{"compound": "ZnCdGe2As4", "space_group": "I-4", "method": "HSE06", "remark": "doubtful: it includes the strain energy of another functional's geometry", "mixing energy relative to CdGeAs2 and ZnGeAs2 in the I-42d structure [meV atom⁻¹]": 9.061}